Calculations on SrAg2Zn2 (I4/mmm) with DFT (r2SCAN) yield an ε2^inter(0.5 eV) of 39, an ε2^inter(0.75 eV) of 40, an ε2^inter(1 eV) of 36, an ε2^inter(1.25 eV) of 27, an ε2^inter(1.5 eV) of 19 and an ε2^inter(2 eV) of 11.

With r²SCAN+U, we obtain for MnSbO4 (I41md) a reflectivity at 450 nm of 15 %, a reflectivity at 550 nm of 13 %, a reflectivity at 633 nm of 15 % and a reflectivity at 650 nm of 15 %.